HP-Bi2O3, +1.6% biaxial strain in the (0001) plane, other dimensions held
functional: PBEsol
ε(0): 43.4
experimental value: unstrained Bi2O3 (P21/c): static permittivity = 18.2 (298 K, at 2 MHz)

YGaAl2N4 in Pmm2, +1.2% uniaxial strain along [010]
functional: PBEsol
ε(0): 11.2

Al2Te4Se in I4/m
functional: PBEsol
remark: doubtful
ε(0): 24.7

MgAlGaSnAs4 in I-4
functional: PBEsol
remark: doubtful
ε(0): 14.4